Formula; System; Functional; Remark; Local magnetic moment of the ejected fragment (atomic spheres) at 14.38 fs [μ_B]; Local magnetic moment of the ejected fragment (atomic spheres) at 26.65 fs [μ_B]; Local magnetic moment of the ejected fragment (atomic spheres) at 42.41 fs [μ_B]; Local magnetic moment of the ejected fragment (atomic spheres) at 62.38 fs [μ_B]; Local magnetic moment of the ejected fragment (atomic spheres) at 84.28 fs [μ_B]; Local magnetic moment of the ejected fragment (atomic spheres) at 110.31 fs [μ_B]
rearranged form of amorphous HfO2 with F, then modified (O replaced by 2 F: 0.8 per nm²); recoil ejection of HfF from the surface, outward normal recoil of the entire HfF group, E = 16.41 eV (2 Hf-O + 5 Hf-F bonds to the substrate, Hf depth 1.77 Å from the topmost atom), 1.19 nm² lateral cell, 0 K, 1 trajectory, ejected fragment = kicked atoms + ligands carried along − any that split off; r2SCAN molecular dynamics; "may be off, as the trajectory didn't conserve energy well; a learned potential made the glass"; 0.00; 0.00; 0.00; 0.00; 0.00; 0.00